intermetallic ThRu2 in No. 227, +1% biaxial strain parallel to (001)
functional: CHGNet 0.3.0 (machine-learned potential)
elastic strain energy: -0.126 meV per atom
average of the two in-plane principal stresses (tension taken as positive): -0.114 GPa

SnSSe in No. 160, ε_[1-100] = -1.6%, uniaxial
functional: DFT-PBEsol
elastic strain energy: 1.295 meV per atom
stress along the uniaxial loading direction (positive for tension): -1.025 GPa

Al2GeSiO7 in No. 8, biaxially strained by +1% in the (001) plane, cell otherwise fixed
functional: rigid-ion Morse (force field)
elastic strain energy: 2.796 meV per atom
average of the two in-plane principal stresses (tension taken as positive): 4.258 GPa

GeSi4C4Sn in No. 160, +1.6% biaxial strain parallel to (0001)
functional: SevenNet-0 (machine-learned potential)
elastic strain energy: 6.087 meV per atom
average of the two in-plane principal stresses (tension taken as positive): 4.586 GPa